[r2SCAN meta-GGA] Na₆SiWO₈ (space group P2), +1% equibiaxial strain in (100): effective mass of electrons = 3.73 m_0